Computed values

the HF2⁻ pathway for Si–O cleavage of the SiO_xN_y model cluster Si(NH2)2(OH)-OSiH3 in water (explicit solvation by 3 further H2O, 1 mol dm⁻³ etchant, associative mechanism as an alternative to the lowest route found) was studied in PBE0-D3(BJ)/SMD//B3LYP-D4 (remark: this method missed its lab check), where its free energy of activation ΔG_act (25 °C, max. rise from reactants or any prior minimum) equals 78.3 kJ/mol.

Si-O bond breaking by H3PO4(aq) in SiO2 modeled as a Si(OH)3-OSi(OH)3 cluster (explicit solvation by 3 further H2O, 1 mol/L etchant, second pathway other than the lowest identified, proceeding associatively) was studied in ωB97M-V/C-PCM//B3LYP-D4 (remark: this method missed its lab check), where its free energy of activation ΔG_act (25 °C, max. rise from reactants or any prior minimum) equals 73.0 kJ/mol.

Within DLPNO-CCSD(T)/CBS//B3LYP-D4 plus ωB97M-V/SMD solvation, the aqueous SiH(SiH3)2-H + H2O reaction (Si-H cleavage, Si cluster model) (model with 4 extra explicit waters, reacting associatively in pure water) (remark: this method missed its lab check) is found to have a free energy of activation ΔG_act (25 °C, max. rise from reactants or any prior minimum) of 141.4 kJ/mol and a lg(k/s⁻¹) per bond from Eyring theory in pure H2O at 25 °C of -12.0.

the cleavage of the Si-N bond in Si(NHSiH3)(NH2)2-NHSiH3 (a Si3N4 model cluster) by aqueous F⁻ (plus 3 explicit H2O, etchant conc. 1 M, proceeding associatively) was studied in PBE0-D3(BJ)/SMD//B3LYP-D4 (remark: this method missed its lab check; ωB97M-V's Si-N barriers are far below those from measured etch rates), where its free energy of activation ΔG_act (25 °C, max. rise from reactants or any prior minimum) equals 83.0 kJ/mol and its log10 of the pseudo-first-order Eyring rate constant per bond in s⁻¹ at 25 °C and 1 mol/L etchant equals -1.8.

hydrolytic Si–N scission by liquid H2O in a Si(NH2)2F-N(SiH3)2 cluster representing silicon nitride (model with 3 extra explicit waters, reacting associatively in pure water) was studied in ωB97M-V/C-PCM//B3LYP-D4 (remark: this method missed its lab check; probably overstates the barrier, as another protonated group would leave first; ωB97M-V's Si-N barriers are far below those from measured etch rates), where its free energy of activation ΔG_act (25 °C, max. rise from reactants or any prior minimum) equals 73.2 kJ/mol and its lg(k/s⁻¹) per bond from Eyring theory in pure H2O at 25 °C equals 0.0.

Within ωB97M-V/C-PCM//B3LYP-D4, the aqueous cleavage of the Si-O bond of Si(OH)3-OH by acetic acid (plus 3 explicit H2O, etchant conc. 1 M, proceeding associatively) (remark: this method missed its lab check) is found to have a free energy of activation ΔG_act (25 °C, max. rise from reactants or any prior minimum) of 68.1 kJ/mol and a log10 of the pseudo-first-order Eyring rate constant per bond in s⁻¹ at 25 °C and 1 mol/L etchant of 0.9.

Within DLPNO-CCSD(T)/CBS//B3LYP-D4 plus ωB97M-V/SMD solvation, the aqueous oxidation of the Si-Si bond of SiH3-SiH3 (a cluster model of silicon) by H2O2 (multistep oxidation in 1 M etchant with 3 extra explicit solvent waters) (remark: this method missed its lab check) is found to have a free energy of activation ΔG_act (25 °C, max. rise from reactants or any prior minimum) of 143.1 kJ/mol and a log10 of the pseudo-first-order Eyring rate constant per bond in s⁻¹ at 25 °C and 1 mol/L etchant of -12.3.

W–O bond cleavage in WO2(OH)-OWO2OH (a cluster model of WO3) by HF2⁻ in aqueous solution (extra explicit waters: 3, etchant: 1 M, path: new group binds to the metal first) was studied in PBE0-D3(BJ)/SMD//B3LYP-D4 (remark: this method missed its lab check; rough, as its top isn't a saddle; the metal has fewer neighbors than in many solids, so may react far more easily than its film; the metal may hold too few waters; ωB97M-V's barriers on metals are below measured ones; forms with a further bridge, which can be much lower, were left out), where its free energy of activation ΔG_act (25 °C, max. rise from reactants or any prior minimum) equals 36.3 kJ/mol and its log10 of the pseudo-first-order Eyring rate constant per bond in s⁻¹ at 25 °C and 1 mol/L etchant equals 6.4.

the aqueous cleavage of the Si-Br bond of SiH3-Br by acid hydrolysis with H3O⁺ (3 further explicit waters, etchant at 1 mol/L, associative path) was studied in ωB97M-V/C-PCM//B3LYP-D4 (remark: this method missed its lab check; rough, as its top isn't a saddle; probably too high, as the hydronium must stay beside the bond), where its free energy of activation ΔG_act (25 °C, max. rise from reactants or any prior minimum) equals 64.8 kJ/mol and its log10 of the pseudo-first-order Eyring rate constant per bond in s⁻¹ at 25 °C and 1 mol/L etchant equals 1.4.

Within PBE0-D3(BJ)/SMD//B3LYP-D4, hydrolytic Si–O scission aided by H3PO4(aq) in the Si(CH3)(OH)2-OSi(OH)3 cluster representing a low-k SiCOH dielectric (extra explicit H2O: 3, etchant: 1 mol/L, pathway: direct, no adduct) (remark: this method missed its lab check) is found to have a free energy of activation ΔG_act (25 °C, max. rise from reactants or any prior minimum) of 80.5 kJ/mol and a log10 of the pseudo-first-order Eyring rate constant per bond in s⁻¹ at 25 °C and 1 mol/L etchant of -1.3.

Within PBE0-D3(BJ)/SMD//B3LYP-D4, the aqueous cleavage of the Ge-Ge bond of Ge(SiH3)2(OH)-GeH3 (a cluster model of SiGe) by HF (3 further explicit waters, etchant at 1 mol/L, an alternative to the lowest path found, direct path with no adduct) (remark: this method missed its lab check; ωB97M-V's barriers for Ge and SiGe are far above those from measured etch rates) is found to have a free energy of activation ΔG_act (25 °C, max. rise from reactants or any prior minimum) of 142.4 kJ/mol.

Within DLPNO-CCSD(T)/CBS//B3LYP-D4 plus ωB97M-V/SMD solvation, the aqueous cleavage of the Si-Si bond of SiH3-SiH3 (a cluster model of silicon) by HF with H3O⁺ (3 further explicit waters, etchant at 1 mol/L, its parts already together, direct path with no adduct) (remark: this method missed its lab check) is found to have a free energy of activation ΔG_act (25 °C, max. rise from reactants or any prior minimum) of 145.3 kJ/mol and a log10 of the Eyring rate constant per bond (s⁻¹) at 25 °C and 1 M preassociated etchant of -12.7.